orthorhombic iridium monosilicide (Pnma), lattice parameters set to NiSi values by DFT-PBEsol -> density of electronic states g(E) within roughly 0.4 eV on either side of the Fermi level 0.459 states/eV per atom
trigonal TiZrSe₃Te (P3m1) by r2SCAN+rVV10 -> density of electronic states g(E) within roughly 0.2 eV on either side of the Fermi level 0.212 states/eV per atom
hexagonal BaHOBr (P6₃mc) by r2SCAN+D3(BJ) -> calculated E_gap 5.19 eV
trigonal Mo₃WS₆Te₂ (P3m1) by DFT-HSE06 -> calculated Eg (direct) 1.701 eV